DFT results

formula & system & method & remark & energy of molecular adsorption, with negative values meaning bound [eV] \\
\hline
amorphous SiO2 with 4.1×10¹⁴ OH/cm² & RuO4 adsorbed on a full inhibitor layer of (dimethylamino)trimethylsilane (bound by SiMe3(NMe2) + H* → SiC3H9* + C2H7N; 2.8 per nm²), lateral cell area: 1.45 nm² & optB88-vdW//r²SCAN+rVV10 & not checked against measurements; one patch of a glass that a learned potential made; the slab has a lower form & -0.43 \\
bare W(110) surface & butylamine adsorbed, lateral cell area: 1.13 nm² & RPBE//r²SCAN+rVV10 & not checked against measurements & -0.47 \\
OH/NH-covered β-Si3N4(0001), with 6.0 OH nm⁻² and 6.0 NH nm⁻² & aniline adsorbed, lateral cell area: 1.50 nm² & r²SCAN+rVV10 & not checked against measurements; the slab has a lower form & -0.78 \\
bare Mo(110) & Mo(CO)6 adsorbed on a full inhibitor layer of 1,3-dimethylimidazol-2-ylidene (bound by IMe → C5H7N2* + ½ H2; 2.6 per nm²), less one molecule per cell,, 1.54 nm² cell & optB88-vdW//r²SCAN+rVV10 & not checked against measurements & -0.73 \\